Calculated properties

compound & symmetry & system & functional & remark & result \\
\hline
MoSeTe & P6$_3$mc & +1% biaxial strain in the (0001) plane & PBE+D2 & - & energy relative to the unstrained cell 2.647 meV/atom; mean in-plane stress, positive in tension 1.823 GPa \\
MoSiC2 & P-4m2 & +3% biaxial strain in the (001) plane & DFT-r2SCAN & doubtful & energy relative to the unstrained cell 18.47 meV/atom \\
ordered W$_{0.5}$Mo$_{0.5}$S$_2$ & - & nanosheet, +2% biaxial strain in its plane & DFT-PBEsol & - & energy relative to the unstrained cell 12.09 meV/atom; mean in-plane stress, positive in tension 3.346 N/m \\
Cu$_7$Al intermetallic & R-3m & -2.4% biaxial strain in the (11-20) plane & GFN1-xTB (tight binding) & - & energy relative to the unstrained cell 2.413 meV/atom; mean in-plane stress, positive in tension -1.135 GPa \\
Hf$_2$Ag intermetallic & I4/mmm & +1.5% biaxial strain in the (001) plane & CHGNet 0.3.0 (machine-learned potential) & doubtful: it relaxed to a cell whose proportions differ from the given one's by over 8% & energy relative to the unstrained cell 1.782 meV/atom; mean in-plane stress, positive in tension 0.886 GPa \\
ordered ZnS$_{0.6}$Te$_{0.4}$ & R3m & -2% uniaxial strain along [11-20] & Stillinger-Weber (force field) & - & energy relative to the unstrained cell 3.886 meV/atom; uniaxial stress, positive in tension -2.692 GPa \\
lithium magnesium gallium oxide (LiMg$_6$GaO$_8$) & P4/mmm & -1% uniaxial strain along [110] & DFT-PBE & - & energy relative to the unstrained cell 0.905 meV/atom; uniaxial stress, positive in tension -2.817 GPa \\
CoNiGeSi & P21 & +1% biaxial strain in the (001) plane & PET-MAD-S 1.6 (machine-learned potential) & - & energy relative to the unstrained cell 1.736 meV/atom; mean in-plane stress, positive in tension 2.324 GPa \\
TiZr2TaSi4 & Pmm2 & +1.6% uniaxial strain along [010] & PET-OMAD-S (machine-learned potential) & - & energy relative to the unstrained cell 1.953 meV/atom; uniaxial stress, positive in tension 2.450 GPa \\
zinc indium aluminum oxide (ZnInAlO$_4$) & Imma & -1.5% uniaxial strain along [010] & DFT-r2SCAN & - & energy relative to the unstrained cell 1.642 meV/atom; uniaxial stress, positive in tension -3.192 GPa \\
Mg3Ti2O7 & Cmc21 & +1.2% biaxial strain in the (001) plane & PET-MAD-S 1.6 (machine-learned potential) & - & energy relative to the unstrained cell 2.754 meV/atom; mean in-plane stress, positive in tension 3.586 GPa \\
ordered Sn$_{0.5}$Si$_{0.5}$O$_2$ & Pmn2$_1$ & -0.75% biaxial strain in the (100) plane & rigid-ion Morse (force field) & - & energy relative to the unstrained cell 1.661 meV/atom; mean in-plane stress, positive in tension -3.540 GPa \\
indium gallium aluminum phosphide (InGa$_2$AlP$_4$) & Pm & +1% biaxial strain in the (010) plane & GFN1-xTB (tight binding) & - & energy relative to the unstrained cell 1.923 meV/atom; mean in-plane stress, positive in tension 1.345 GPa \\
cadmium manganese oxide (Cd$_3$MnO$_4$) & Pm-3m & -1.5% uniaxial strain along [001] & PET-OMat-S (machine-learned potential) & - & energy relative to the unstrained cell 1.140 meV/atom; uniaxial stress, positive in tension -1.850 GPa \\
KY2AgO4 & C2/m & -1.6% biaxial strain in the (010) plane & DFT-PBEsol & - & energy relative to the unstrained cell 4.823 meV/atom; mean in-plane stress, positive in tension -3.100 GPa \\
Nb & - & +2% biaxial strain in the (001) plane, other dimensions held & DFT-PBE & doubtful & energy relative to the unstrained cell 16.37 meV/atom \\
InGaSSe & P-6m2 & -3% uniaxial strain along [0001], other dimensions held & DFT (LDA) & - & energy relative to the unstrained cell 3.881 meV/atom; uniaxial stress, positive in tension -1.644 GPa \\
Zr$_2$Nb$_3$CN$_4$ & Immm & -3% biaxial strain in the (001) plane, other dimensions held & MACE-MPA-0 (machine-learned potential) & - & energy relative to the unstrained cell 49.37 meV/atom; mean in-plane stress, positive in tension -24.48 GPa \\
zinc-blende InAs & F-43m & +2% uniaxial strain along [001] & GFN1-xTB (tight binding) & - & energy relative to the unstrained cell 0.886 meV/atom; uniaxial stress, positive in tension 0.551 GPa \\
L12 PtAu$_3$ & - & +1% uniaxial strain along [111] & DFT-PBEsol & - & energy relative to the unstrained cell 0.610 meV/atom; uniaxial stress, positive in tension 1.185 GPa \\
CdZnSeTe & Pmm2 & -2% biaxial strain in the (001) plane & DFT (LDA) & - & energy relative to the unstrained cell 4.388 meV/atom; mean in-plane stress, positive in tension -1.284 GPa \\
Ni3Fe & Pmmn & +3% biaxial strain in the (001) plane, other dimensions held & DFT-PBE & doubtful & energy relative to the unstrained cell 24.78 meV/atom \\
cadmium mercury zinc sulfide (CdHgZn$_2$S$_4$) & P3m1 & +2% biaxial strain in the (10-10) plane & Stillinger-Weber (force field) & - & energy relative to the unstrained cell 7.142 meV/atom; mean in-plane stress, positive in tension 2.455 GPa \\
spinel CdGa$_2$O$_4$ & Fd-3m & +2% uniaxial strain along [110] & GFN1-xTB (tight binding) & - & energy relative to the unstrained cell 1.136 meV/atom; uniaxial stress, positive in tension 1.446 GPa \\
CdZnS2 & P-4m2 & -4.5% uniaxial strain along [100] & MACE-MPA-0 (machine-learned potential) & - & energy relative to the unstrained cell 10.21 meV/atom; uniaxial stress, positive in tension -3.186 GPa \\
NaMgNdHg & F-43m & -1% uniaxial strain along [001] & SevenNet-l3i5 (machine-learned potential) & not the ground state & energy relative to the unstrained cell 0.010 meV/atom; uniaxial stress, positive in tension -0.015 GPa \\
low cristobalite (SiO$_2$) & - & +1% uniaxial strain along [001] & DFT-PBEsol & - & energy relative to the unstrained cell -0.023 meV/atom; uniaxial stress, positive in tension 0.422 GPa \\
Ca6SnGeO2 & P4/mmm & -1.2% biaxial strain in the (001) plane & SevenNet-l3i5 (machine-learned potential) & - & energy relative to the unstrained cell 2.216 meV/atom; mean in-plane stress, positive in tension -1.377 GPa \\
ordered Ge$_{0.5}$Si$_{0.5}$O$_2$ & C2 & +1.5% uniaxial strain along [001] & rigid-ion Morse (force field) & doubtful & energy relative to the unstrained cell 0.496 meV/atom; uniaxial stress, positive in tension 0.610 GPa \\
gamma-TaNO & - & +1.6% biaxial strain in the (001) plane, other dimensions held & PET-OMAD-S (machine-learned potential) & - & energy relative to the unstrained cell 11.60 meV/atom; mean in-plane stress, positive in tension 8.354 GPa \\
MgCd5S3Te3 & Pm & +3.6% biaxial strain in the (001) plane & DFT-PBE & doubtful & energy relative to the unstrained cell 17.24 meV/atom \\
TaWMo2Se8 & Pmm2 & +2.25% shear strain between [100] and [001] & PBE+D3(BJ) & - & energy relative to the unstrained cell 2.238 meV/atom; shear stress 1.567 GPa \\